## PtAgIr₆ [P4/mmm, no. 123]
BEEF-vdW results
energy of formation: 0.3 eV per atom

## Cs₂NbO₃F [I4mm, no. 107]
SevenNet-0 (machine-learned potential) results
energy of formation: -2.5 eV per atom